Simulation summary

crystal, space group, case, method, remark, result
cubic OsYRa2O6, Fm-3m, "N dopant on an O site (NO), 1/18 substitution", HSE06, not the ground state; doubtful, theoretical largest Eg near the Fermi energy 0.686 eV
pyrite-type PdN2, Pa-3, "neutral N vacancy, 48-atom cell", r²SCAN, -, average outward breathing displacement of the defect's nearest neighbours 0.079 Å; largest displacement of a host atom 0.143 Å